DFT results

Calculations on CaZnFe(AsO4)2(O2) (P-1, #2) with r2SCAN+U yield a conduction-band density-of-states effective mass of 22 m0, an effective DOS N_c (T = 300 K) of 2.6e+21 per cm³, an energy of the next same-spin conduction band above the lowest conduction band of 1.01 eV, an effective mass of holes of 2.6 m0, a valence band DOS mass of 6.7 m0 and a valence-band effective DOS at 300 K of 4.4e+20 per cm³. Calculations on PbCo(PO4)2 (C2/m, #12) with r2SCAN+U yield a conduction-band density-of-states effective mass of 0.70 m0, an effective DOS N_c (T = 300 K) of 1.5e+19 per cm³, an energy of the next same-spin conduction band above the lowest conduction band of 0.83 eV, an effective mass of holes of 32 m0, a valence band DOS mass of 16 m0 and a valence-band effective DOS at 300 K of 1.5e+21 per cm³. Calculations on NiSnOS (P-1, #2) with r²SCAN yield a conduction-band density-of-states effective mass of 2.0 m0, an effective DOS N_c (T = 300 K) of 7e+19 per cm³, an energy of the next same-spin conduction band above the lowest conduction band of 0.01 eV, an effective mass of holes of 0.97 m0, a valence band DOS mass of 2.9 m0 and a valence-band effective DOS at 300 K of 1.2e+20 per cm³.